Simulation summary

With r2SCAN, we obtain for the (10-11) surface of LiMnSe2 in P-3m1 a WF of 4.8 eV.

With r2SCAN, we obtain for the (112) facet of Ni4Zn2AlGe in P4/mmm (spin-unpolarized) a WF of 4.9 eV.

With r2SCAN, we obtain for the (001) facet of Sr5Ge3 in P4/ncc a WF of 3.5 eV.

With r2SCAN, we obtain for the (105) facet of NaNi2Si2 in I4/mmm (spin-unpolarized) a WF of 3.6 eV.

With r2SCAN+rVV10, we obtain for the (100) facet of AcSe in Fm-3m a WF of 2.1 eV.

With r2SCAN, we obtain for the (10-14) facet of Th2O2Se in P-3m1 a WF of 2.1 eV.

Calculations on the (0001) facet of In3Se2 in R-3m with r2SCAN+rVV10 yield a WF of 4.2 eV.

With r2SCAN+rVV10, we obtain for the (11-20) facet of K3Pd8Hg in R3m a WF of 3.5 eV.